crystal & symmetry & system & theory & remark & result \\
\hline
monoclinic HfO$_{2}$ & P2$_{1}$/c & C interstitial, net spin 0 μB at charge +4 and 1 μB at charge +3, in a metastable form at charge +4 & DFT-r2SCAN & one charge is never the lowest (negative U); such values missed their lab check & emission width at 0 K (electron capture at charge +4) 0.49 eV \\
α-GaN & - & Ni interstitial, net spin 1 μB at charge +1 and 0 μB at charge 0 & HISS & such values missed their lab check & emission width at 0 K (hole capture at charge 0) 0.36 eV \\